Simulation summary

Crystal & Symmetry & System & Functional & Remark & Result \\
\hline
Fe2Ir5Ni2Si & P4/mmm & - & LDA & - & average DOS within approximately ±0.2 eV of the Fermi level 1.143 states/eV per atom \\
NbMnAs & P-62m & - & v2-sregTM & not the ground state & average DOS within approximately ±0.2 eV of the Fermi level 0.504 states/eV per atom; spin polarization near EF 5.53 %; largest local spin magnetic moment μ_spin 1.437 μB \\
Mo2Co & I4/mcm & -0.75% [110] uniaxial strain & HSEsol & - & average DOS within approximately ±0.2 eV of the Fermi level 0.754 states/eV per atom \\
CrSi & P213 & +1.5% biaxial strain in the (111) plane & PBEsol & doubtful: the average over energy may be far from the value at the Fermi level itself, and can even change the other way & average DOS within approximately ±0.2 eV of the Fermi level 1.081 states/eV per atom \\
HfZrC2 & P4/mmm & - & r2SCAN & - & average DOS within approximately ±0.2 eV of the Fermi level 0.118 states/eV per atom \\
Ti2FeN & P6_3/mmc & - & TM & - & average DOS within approximately ±0.2 eV of the Fermi level 0.475 states/eV per atom; spin polarization near EF 18.02 %; largest local spin magnetic moment μ_spin 1.379 μB \\
Hf2Ni3CuAl2 & P3m1 & under 6 GPa & r2SCAN & - & average DOS within approximately ±0.2 eV of the Fermi level 0.365 states/eV per atom \\
AuIn2 & Fm-3m & sheared by +3.6% between the [001] and [110] axes & OFR2 & doubtful: the k-mesh, or the interpolation on it, may be too coarse & average DOS within approximately ±0.2 eV of the Fermi level 0.346 states/eV per atom; Fermi-surface average of vF 11.27 10⁵ m/s \\
Cu2ZnSnSe2Te2 & C2 & +0.75% uniaxial strain along [001] & LDA & - & average DOS within approximately ±0.2 eV of the Fermi level 0.106 states/eV per atom \\
WHfTe4 & Cm & fixed WVTe4 cell & HSE03 & - & average DOS within approximately ±0.2 eV of the Fermi level 0.489 states/eV per atom \\
Ni4InSn2Sb & Pmm2 & on the lattice of Au4InSn2Sb & PBEsol & doubtful: a control may not isolate what it is meant to, or may not be quite as described & average DOS within approximately ±0.2 eV of the Fermi level 0.914 states/eV per atom \\
NiRh7Pd2 & C2 & (001)-plane biaxial strain: -0.8% & PBEsol & - & average DOS within approximately ±0.2 eV of the Fermi level 1.562 states/eV per atom; spin polarization near EF -0.78 %; largest local spin magnetic moment μ_spin 0.129 μB; elastic strain energy 2.909 meV atom⁻¹; half-trace of the in-plane stress tensor (compression negative) -4.552 GPa \\